DFT results

Interstitial In in cubic Y2O3 (Ia-3) (in the lowest form on its migration path) was studied in PBEsol (remark: not checked against measurements), where its relaxation volume (charge +1, Fermi level at the valence band top) equals 18.9 Å³ and its relaxation volume (charge +1, Fermi level at the conduction band bottom) equals 23.0 Å³.